Simulation summary

O interstitial in amorphous In-Ga-Zn-O (In:Ga:Zn = 10:1:1), at a site where it rests at charge 0 as a peroxide ion, with O bonded to Zn at 2.00 Å, In at 2.14 Å, and O bonded to In at 2.17 Å, In at 2.41 Å, Fermi level at the conduction band minimum, against ½O2 by HSE (remark: a learned potential made the glass; not checked against measurements, and a related check on crystals missed; a single hole may be bound too weakly; one site in one model; a lower form of another sort isn't counted) -> formation energy (charge -1) 0.52 eV
elementary step WO2Cl2* + B* → WO2Cl* + BCl* on W(110) by harmonic transition-state theory on r²SCAN+rVV10//rev-vdW-DF2 (remark: the same calculation in rev-vdW-DF2 missed its lab check on barriers; a pose with a barely broken bond is lower) -> log10 of the forward rate constant in s⁻¹ (200 °C, per site at unit coverages) 6.1, log10 of the forward rate constant in s⁻¹ (300 °C, per site at unit coverages) 7.2, log10 of the forward rate constant in s⁻¹ (400 °C, per site at unit coverages) 8.1
the gas-phase dissociative ionization e⁻ + SBr2 → SBr⁺ + Br + 2 e⁻ by r²SCAN-D4//ωB97X-D3(BJ) (remark: not checked against measurements) -> thermochemical threshold energy at 0 K 11.33 eV
interstitial Ca in organosilicate glass (SiCOH) where methyl groups number one-third of the Si atoms, charge +2, Fermi level at mid-gap, mean over cells' lowest sites by r²SCAN (remark: not checked against measurements; the glass is a bond-switching model) -> solution energy (against bulk Ca) -1.32 eV, solution energy (against a free Ca atom) -3.43 eV
N at the (10-11)[1-210] symmetric tilt grain boundary in hcp Ru, interstitial, 2.53 solute atoms per nm² by r²SCAN + Landauer transport (remark: this method missed its lab check on pure metals' clean boundaries) -> specific resistance added to the clean boundary's 0.179 fΩ m², specific resistance 0.462 fΩ m², mean electron reflection probability 42.9 %, Landauer conductance per area 0.9277 ×10¹⁵ S/m²
amorphous indium gallium oxide with an atomic In:Ga ratio of 3:1, O atom (neighbours In at 2.01 Å (which has 4 O), In at 2.08 Å (6 O), In at 2.11 Å (5 O)), defect-free, quenched sample 2, 1 eV broadening, energy scale calibrated to ZnO's measured peak by r²SCAN with a full core hole (remark: such values missed their lab check; a learned potential made the glass) -> peak energy of the O K-edge absorption (5th of 5 peaks) 545.8 eV
Sr and Hf co-doped wurtzite AlN (8.33% and 8.33% of cation sites, respectively), stress-free, one quasi-random Al40Sr4Hf4N48 cell, single domain by GGA-PBEsol (remark: not checked against measurements) -> piezoelectric constant e33 1.59 C/m², piezoelectric constant e31 -0.62 C/m², piezoelectric constant e15 -0.39 C/m², piezoelectric constant e31,f of a clamped film -1.26 C/m²
atomic carbon on Mo(110), 1.8 C atoms/nm², most stable site by RPBE on rescaled rev-vdW-DF2 geometries (remark: the same calculation in rev-vdW-DF2 missed its lab check on pure metals) -> adsorption energy (C taken from gaseous CH4 minus 2 H2, negative if exothermic) 1.37 eV
gas-phase reaction AlMe2(OiPr) → AlMe2 + OiPr by a collision-limit estimate on ωB97M(2)//PBE0-D3(BJ) (remark: not checked against measurements) -> log10 of an upper bound on the high-pressure rate constant in s⁻¹ (200 °C) -36.0, log10 of an upper bound on the high-pressure rate constant in s⁻¹ (300 °C) -26.3, log10 of an upper bound on the high-pressure rate constant in s⁻¹ (400 °C) -19.5
bare copper(111), reaction [I]* + Hf(NMe2)4 → NMe2* + [I]Hf(NMe2)3 (Hf(NMe2)4 = tetrakis(dimethylamido)hafnium) at a full inhibitor layer of iodoethane (bound by EtI → C2H5* + I*; 2.7 per nm²), 1.48 nm² cell, gas at 10 Pa by transition-state theory on optB88-vdW//r²SCAN+rVV10 (remark: not checked against measurements; from a constrained structure, not a true saddle; with estimated vibrations) -> log10 of the rate constant of the reaction from the adsorbed state in s⁻¹ (250 °C) -4.7
layered hexagonal AlN co-doped with 16.7 cat% Mg and 8.33 cat% Ta, held flat, clamped to the wurtzite phase's (0001) plane at +1% biaxial strain, one quasi-random Al36Mg8Ta4N48 cell by r²SCAN (remark: not checked against measurements) -> lattice constant a 3.216 Å, lattice constant c 4.393 Å
amorphous In-Ga-Zn oxide (In:Ga:Zn = 1:4:1), O atom (of those within 4 Å) whose 1s level changes most at an O vacancy holding one H (charge +1) by HSE06 ΔSCF on r²SCAN geometries (remark: not checked against measurements; a learned potential made the glass; some sites include a lasting rearrangement of the glass) -> scatter (1σ) of the core-level O 1s binding-energy shift (over 6 sites) 0.46 eV
an isolated pair of neutral Te atoms, lowest electronic state found, relative to the separate atoms by scalar-relativistic PBE0 (remark: not checked against measurements) -> interaction energy (0.8 Å apart) 778.0 eV, interaction energy (0.9 Å apart) 495.2 eV, interaction energy (1 Å apart) 315.8 eV, interaction energy (1.1 Å apart) 204.9 eV, interaction energy (1.2 Å apart) 135.7 eV, interaction energy (1.3 Å apart) 91.39 eV
gaseous ScCp, name: (cyclopentadienyl)scandium by B2GP-PLYP-D3(BJ)//ωB97X-D3(BJ) (remark: not checked against measurements) -> vertical ionization energy 5.50 eV, adiabatic ionization energy 5.46 eV, vertical electron affinity 0.53 eV, adiabatic electron affinity 0.63 eV, anion vertical detachment energy 0.63 eV
antipolar orthorhombic (Pbca) ZrO2 with Gd on 6.25% of the cation sites and Nb on 6.25% of the cation sites, stress-free, one quasi-random Zr28Gd2Nb2O64 cell by r²SCAN+rVV10 -> effective coordination number of Gd 6.9, mean bond length of Gd 2.295 Å, effective coordination number of Zr 6.8, mean bond length of Zr 2.150 Å, effective coordination number of Nb 6.7, mean bond length of Nb 2.054 Å
dissociation of adsorbed TaBr3 into TaBr2* and Br* on Si-terminated TaSi2(10-12) by RPBE//rev-vdW-DF2 (remark: the surface itself rearranges) -> activation barrier from the adsorbed reactant 0.17 eV